L12 TiPd$_3$ (space group #221), (001) in-plane biaxial strain of -2% by rVV10 -> DOS within ~0.2 eV of E$_F$ 0.655 states/eV per atom, mean carrier speed at the Fermi energy 1.933 10⁵ m/s, strain energy 11.06 meV atom⁻¹, mean in-plane normal stress in the tension-positive convention -5.645 GPa
Ca2AgGa (space group Fm-3m) by OFR2 -> DOS within ~0.2 eV of E$_F$ 0.627 states/eV per atom, mean carrier speed at the Fermi energy 6.425 10⁵ m/s
WCr$_2$ (space group #227) by SCAN+rVV10 -> DOS within ~0.2 eV of E$_F$ 1.278 states/eV per atom
MgSn$_2$ (space group #155) by PBEsol (remark: doubtful) -> DOS within ~0.2 eV of E$_F$ 0.478 states/eV per atom, intraband plasma frequency ω$_p$ (E ∥ c) 6.625 eV
HfPtNiZn (space group #216), (111) in-plane biaxial strain of +2% by HSE12+SOC -> DOS within ~0.2 eV of E$_F$ 0.420 states/eV per atom, mean carrier speed at the Fermi energy 6.568 10⁵ m/s, strain energy 10.38 meV atom⁻¹, mean in-plane normal stress in the tension-positive convention 5.426 GPa
ZrRh$_2$Cu (space group #225) by optB86b-vdW -> DOS within ~0.2 eV of E$_F$ 0.879 states/eV per atom, mean carrier speed at the Fermi energy 2.705 10⁵ m/s
TiNbGa$_2$As$_2$ (space group #99) by HISS -> DOS within ~0.2 eV of E$_F$ 0.320 states/eV per atom
Zr4GeSn3 (space group P-43m) by TM -> DOS within ~0.2 eV of E$_F$ 0.474 states/eV per atom
Pd2AuIn4 (space group C2/m) by r2SCAN -> DOS within ~0.2 eV of E$_F$ 0.390 states/eV per atom
HfIrCu (space group #63), (010) in-plane biaxial strain of +1.6% by AM05 -> DOS within ~0.2 eV of E$_F$ 0.583 states/eV per atom, strain energy 6.728 meV atom⁻¹, mean in-plane normal stress in the tension-positive convention 4.384 GPa
BaYNi$_2$Si$_2$ (space group #99) by HSE06 (remark: doubtful: it relaxed to a cell whose proportions differ from the given one's by over 8%) -> DOS within ~0.2 eV of E$_F$ 0.562 states/eV per atom, Hill shear modulus 20.68 GPa, aggregate Young's modulus Y (VRH) 50.08 GPa, second-order elastic constant C$_{11}$ 123.9 GPa, second-order elastic constant C$_{12}$ 20.19 GPa, second-order elastic constant C$_{13}$ 25.65 GPa
C54 TiSi$_2$ (space group #70), (100) in-plane biaxial strain of -1.6% by LDA -> DOS within ~0.2 eV of E$_F$ 0.358 states/eV per atom